Formula  Case  Method  Remark  Areal number density of film Sc to electrode Ru contacts [per nm²]  min. contact length (film Sc to electrode Ru) [angstrom]  Average Sc(film)–Ru(electrode) contact distance [angstrom]  Areal number density of film Al to electrode Ru contacts [per nm²]  min. contact length (film Al to electrode Ru) [angstrom]  Average Al(film)–Ru(electrode) contact distance [angstrom]
shorted capacitor of wurtzite Al0.67Sc0.33N (0001) on Mo(110) and under Ru(0001)  8 cation planes thick, ordered alloy with zigzag chains of the rarer cation, bcc Mo and hcp Ru strained to fit the film, abrupt single-domain model, polarized toward the top interface, at the interface that the polarization points toward  r²SCAN+rVV10  not checked against measurements  18.1  2.58  3.42  21.7  2.71  2.85